Simulation summary

formula  system  theory  remark  electric quadrupole interaction constant C_Q(⁶⁷Zn) [MHz]  electric field gradient asymmetry parameter
a-InGaZnO4 cooled at a rate of 270 × 10¹² K/s  Zn atom (neighbours O at 1.89, 1.92, 2.15 and 2.38 Å; nearest metal Zn at 3.03 Å; 1.73 Å from the defect) at an O vacancy (charge +2; the missing O was bonded to 1 In, 1 Ga and 1 Zn; nearest metals Zn at 1.7 Å, In at 2.1 Å, Ga at 2.9 Å, Zn at 3.2 Å and Zn at 3.5 Å)  LAK on r²SCAN geometries  such values missed their lab check; a learned potential made the glass; includes a lasting rearrangement of the glass  -38.0  0.73